DFT results

wurtzite AlN (P6₃mc), Va_N-Zr_Al complex, charge -1, spin 1/2, about Cs symmetry, nucleus: Al with 4 N at 1.87 to 1.90 Å, 3.32 Å from the atom with the most spin, mean of 2 alike
functional: DD-PBE0 on HSE06 geometries
remark: the isotropic part lacks core polarization
isotropic ²⁷Al hyperfine coupling a: 8.03 MHz
axial ²⁷Al hyperfine coupling b (A∥ = a + 2b): 0.75 MHz